formula & symmetry & functional & remark & result \\
\hline
yttrium scandium indium nitride (YScIn$_2$N$_4$) & Cm & r²SCAN & - & unit cell dimension a 11.00 Å; b lattice parameter 3.328 Å; c lattice constant 5.710 Å; ρ 6.757 g cm⁻³; avg. NN distance r$_{NN}$ 2.296 Å; angle β between the conventional lattice vectors a and c 99.33 ° \\
LiMg$_2$NTe & P4/mmm & optB88-vdW & without LO-TO splitting & highest-frequency Γ mode without LO–TO splitting 494 cm-1 \\